DFT results

compound & space group & system & theory & remark & result \\
\hline
beta-Si₃N₄ & - & Al_Si-Mg_Si associate, ground-state configuration in each charge state & HSEsol & not checked against measurements & relaxation volume (charge -1, Fermi level at the valence band top) 10.5 Å³; relaxation volume (charge -1, Fermi level at the conduction band bottom) 8.4 Å³; slope of the formation energy with tensile biaxial strain in the (001) plane (charge -1, Fermi level at the valence band top) -360 meV/%; slope of the formation energy with tensile strain under uniaxial stress along [100] (charge -1, Fermi level at the valence band top, minimum over orientations) -158 meV/%; slope of the formation energy with tensile strain under uniaxial stress along [100] (charge -1, Fermi level at the valence band top, maximum over orientations) -63 meV/% \\
Si & - & Pt_Si-Fᵢ associate, ground-state configuration in each charge state & DFT (r2SCAN) & - & relaxation volume (charge -1, Fermi level at the valence band top) 6.2 Å³; relaxation volume (charge -1, Fermi level at the conduction band bottom) 9.0 Å³; slope of the formation energy with tensile biaxial strain in the (001) plane (charge -1, Fermi level at the valence band top, minimum over orientations) -114 meV/%; slope of the formation energy with tensile biaxial strain in the (001) plane (charge -1, Fermi level at the valence band top, maximum over orientations) 87 meV/%; slope of the formation energy with tensile strain under uniaxial stress along [110] (charge -1, Fermi level at the valence band top, minimum over orientations) -112 meV/%; slope of the formation energy with tensile strain under uniaxial stress along [110] (charge -1, Fermi level at the valence band top, maximum over orientations) 105 meV/% \\
Si₂N₂O & Cmc2₁ & Al_Si-N_O associate, ground-state configuration in each charge state & DD-r2SCAN & the pair may not be bound; not checked against measurements & relaxation volume (charge -2, Fermi level at the valence band top) 11.7 Å³; relaxation volume (charge -2, Fermi level at the conduction band bottom) -8.6 Å³; slope of the formation energy with tensile biaxial strain in the (001) plane (charge -2, Fermi level at the valence band top) -227 meV/%; slope of the formation energy with tensile strain under uniaxial stress along [100] (charge -2, Fermi level at the valence band top) -158 meV/% \\
ZnTe & - & P_Te-Hᵢ associate, ground-state configuration in each charge state & hybrid DFT (HSE06) & the pair may not be bound; not checked against measurements & relaxation volume (charge -2, Fermi level at the valence band top) -13.0 Å³; relaxation volume (charge -2, Fermi level at the conduction band bottom) -48.1 Å³; slope of the formation energy with tensile biaxial strain in the (001) plane (charge -2, Fermi level at the valence band top, minimum over orientations) 21 meV/%; slope of the formation energy with tensile biaxial strain in the (001) plane (charge -2, Fermi level at the valence band top, maximum over orientations) 48 meV/%; slope of the formation energy with tensile strain under uniaxial stress along [110] (charge -2, Fermi level at the valence band top, minimum over orientations) 6 meV/%; slope of the formation energy with tensile strain under uniaxial stress along [110] (charge -2, Fermi level at the valence band top, maximum over orientations) 30 meV/% \\
HfO₂ & Pca2₁ & Sc_Hf-Si_Hf associate, ground-state configuration in each charge state & DD-r2SCAN & the pair may not be bound; not checked against measurements & relaxation volume (charge -3, Fermi level at the valence band top) 10.6 Å³; relaxation volume (charge -3, Fermi level at the conduction band bottom) 5.1 Å³; slope of the formation energy with tensile biaxial strain in the (001) plane (charge -3, Fermi level at the valence band top) -272 meV/%; slope of the formation energy with tensile strain under uniaxial stress along [100] (charge -3, Fermi level at the valence band top) -21 meV/% \\
baddeleyite (ZrO₂) & - & Ta_Zr-Y_Zr associate, ground-state configuration in each charge state & DD-r2SCAN & not checked against measurements & relaxation volume (charge -1, Fermi level at the valence band top) 4.9 Å³; relaxation volume (charge -1, Fermi level at the conduction band bottom) 4.6 Å³ \\
α-quartz SiO₂ & P3₂21 & v_O-v_Si associate, ground-state configuration in each charge state & DD-r2SCAN & depends on the cell's size; not checked against measurements & relaxation volume (charge 0) -29.6 Å³; slope of the formation energy with tensile biaxial strain in the (001) plane (charge 0) -90 meV/%; slope of the formation energy with tensile strain under uniaxial stress along [100] (charge 0, minimum over orientations) -122 meV/%; slope of the formation energy with tensile strain under uniaxial stress along [100] (charge 0, maximum over orientations) 87 meV/% \\
cubic diamond (C) & - & Mg_C-Cᵢ associate, ground-state configuration in each charge state & DD-r2SCAN & - & relaxation volume (charge -1, Fermi level at the valence band top) 19.3 Å³; relaxation volume (charge -1, Fermi level at the conduction band bottom) 18.5 Å³; slope of the formation energy with tensile biaxial strain in the (001) plane (charge -1, Fermi level at the valence band top, minimum over orientations) -1216 meV/%; slope of the formation energy with tensile biaxial strain in the (001) plane (charge -1, Fermi level at the valence band top, maximum over orientations) -600 meV/%; slope of the formation energy with tensile strain under uniaxial stress along [110] (charge -1, Fermi level at the valence band top, minimum over orientations) -661 meV/%; slope of the formation energy with tensile strain under uniaxial stress along [110] (charge -1, Fermi level at the valence band top, maximum over orientations) -237 meV/% \\